tetragonal Hf2Ru (#123), (110) surface, 4.5 Å film
functional: r2SCAN
density of states within about 0.2 eV of the Fermi energy: 0.916 states/eV per atom

Ca2Ag6Zn (P-3m1), (10-10) surface, 10.1 Å film
functional: r2SCAN+D3(BJ)-ATM
E_vac − EF: 3.3 eV

orthorhombic HfTi2SiO8 (#44)
functional: SevenNet-0 (machine-learned potential)
remark: without LO-TO splitting
maximum zone-center phonon frequency (no LO-TO splitting): 804 cm-1

CaPb2Te3 (Immm), (010) surface, 12.8 Å film
functional: HSE06
mean nearest-neighbour (NN) spacing: 3.071 Å
film thickness t from the outermost nuclear positions: 9.867 Å
smallest interatomic separation: 3.018 Å

tetragonal Mg2Ir5AlB2 (#127), Pt substituting for Ir (4-fold site), 1 in 20
functional: r2SCAN
density of states within about 0.4 eV of the Fermi energy: 0.244 states/eV per atom

orthorhombic ordered Cd0.75Zn0.25S0.25Se0.75 (#38), neutral Cd vacancy (next to 1 S and 3 Se), 32-atom cell, from the pure elements
functional: PET-OMAD-S (machine-learned potential)
E_form: 3.3 eV

orthorhombic TiWSi (#62), (100) surface, 10.0 Å film
functional: LDA
E_vac − EF: 3.0 eV

Cd6S5Se (P31m), neutral S vacancy (site 2 of 2), 36-atom cell
functional: r2SCAN
average outward displacement of the defect's nearest neighbors: -0.414 Å
maximum atomic displacement in the host lattice: 0.459 Å

tetragonal BaPdGa6 (#123), neutral Ga antisite on the Pd site, 32-atom cell, from the pure elements
functional: HSE06
remark: doubtful: it includes the strain energy of another functional's geometry
E_form: 1.5 eV

Sr6LiMgPd6 (C2/m)
functional: PET-MAD-S 1.6 (machine-learned potential)
polycrystalline shear modulus in the Voigt-Reuss-Hill approximation: 19.76 GPa
Hill Young's modulus EH: 51.95 GPa
frequency of the highest optical mode at Γ in the computed cell: 352.4 cm-1
alloy formation enthalpy from the Cmcm parent compounds Sr3MgPd3 and Sr3LiPd3: 0.549 meV per atom
VRH Poisson's ratio: 0.315
polycrystalline longitudinal elastic wave velocity vl: 3.637 km s⁻¹

orthorhombic Ta3Mo (#51), (100) surface, 11.5 Å film
functional: optPBE-vdW
remark: doubtful: it includes the strain energy of another functional's geometry
E_surf: 2.6 J/m²

trigonal Ba5V5O14 (#164), Y substituting for Ba (9-fold site), 1 in 5
functional: PBEsol
substitutional energy: 0.8 eV

hexagonal SrPtZn (#189), (10-10) surface, 18.8 Å film
functional: r2SCAN
mean nearest-neighbour (NN) spacing: 2.809 Å
film thickness t from the outermost nuclear positions: 18.05 Å
smallest interatomic separation: 2.630 Å

monoclinic Hf2TiNbSi8 (#6), Ta substituting for Hf (site 1 of 2), 1 in 4
functional: HSE06
substitutional energy: 0.8 eV

monoclinic AsP (#12)
functional: r2SCAN+D3(BJ)
enthalpy of formation: 0.1 eV/atom

hexagonal Mg14MnGa (#187), neutral Mg vacancy (next to 10 Mg and 2 Mn), 48-atom cell
functional: r2SCAN
average outward displacement of the defect's nearest neighbors: -0.031 Å
maximum atomic displacement in the host lattice: 0.085 Å

tetragonal CrRh4 (#87)
functional: PBEsol+DMFT
largest lasting magnetic moment of any d shell in the paramagnetic regime: 1.354 Bohr magnetons
largest instantaneous d-shell magnetic moment: 2.510 Bohr magnetons
quasiparticle mass enhancement: 1.698

ordered Ga0.25Al0.75P0.75As0.25, (11-20) slab, about 10 Å thick (on the ordered crystal's own axes), with N for the outermost As
functional: r2SCAN
ionisation energy: 5.8 eV

tetragonal La2Zn3MnGe4 (#115), neutral Mn self-interstitial, 30-atom cell
functional: HISS
density of states within about 0.4 eV of the Fermi energy: 0.221 states/eV per atom
electron spin polarization in an energy window around EF: -36.28 %
net magnetic moment of the simulation cell (spin only): 14.86 Bohr magnetons
max. atomic spin moment ms: 4.302 Bohr magnetons

monoclinic MgAuBiTe3 (#11), Cd substituting for Mg, 1 in 4
functional: r2SCAN+SOC
remark: doubtful: it includes the strain energy of another functional's geometry
substitutional energy: 0.9 eV

trigonal CaMg2AsSb (#156), (11-20) surface, 13.5 Å film
functional: HSEsol
computed smallest direct gap: 1.630 eV

cubic titanium trialuminide, Hf substituting for Ti, 1 in 8
functional: optPBE-vdW
substitutional energy: 0.1 eV

NbRuPt2 (P4/mmm), Cu substituting for Pt, 6.25% Cu
functional: r2SCAN-L
density of states within about 0.4 eV of the Fermi energy: 0.570 states/eV per atom

monoclinic ZrTi4NbN6 (#10), neutral Nb antisite on the Ti site (site 1 of 2), 24-atom cell, from the pure elements
functional: PET-OMat-S (machine-learned potential)
E_form: 1.5 eV

V2GaC MAX phase, (10-10) surface, 10.0 Å film
functional: r2SCAN
E_vac − EF: 4.0 eV

tetragonal Pt4Ni (#87), (110) surface, 12.9 Å film
functional: LDA
E_vac − EF: 5.6 eV

Cs2Sb (Pnma), neutral Sb vacancy (11-fold site), 48-atom cell
functional: r2SCAN
average outward displacement of the defect's nearest neighbors: -0.016 Å
maximum atomic displacement in the host lattice: 0.671 Å

Pd5Pt7Al4 (Amm2)
functional: r2SCAN
density of states within about 0.4 eV of the Fermi energy: 0.545 states/eV per atom

tetragonal Pt3Ga (#140), (101) surface, 4.5 Å film
functional: r2SCAN
mean nearest-neighbour (NN) spacing: 2.528 Å
film thickness t from the outermost nuclear positions: 2.329 Å

triclinic ordered Mg2In2.5Ga0.5 (#2), neutral In vacancy (next to 1 Ga, 4 In and 7 Mg), 30-atom cell, from the pure elements
functional: rMS-RPBEl
remark: doubtful: it includes the strain energy of another functional's geometry
E_form: 0.7 eV

Mg3Y3PtCuZn (P3), neutral Y vacancy, 27-atom cell, from the pure elements
functional: HSE06
remark: doubtful: it includes the strain energy of another functional's geometry
E_form: 2.9 eV

La2PtPdP2 (Amm2)
functional: r2SCAN
a: 8.136 Å
lattice constant b: 4.246 Å
c-axis length: 7.346 Å
ρ: 8.392 g/cm^3
mean nearest-neighbour (NN) spacing: 2.692 Å
mean interatomic distance between phosphorus and its 3 nearest neighbouring atoms: 2.450 Å